tetragonal NiZrGe2 (P4/nmm, #129) was studied in GGA-PBEsol, where its resistivity ρ at 300 K equals 25.7 μΩ-cm.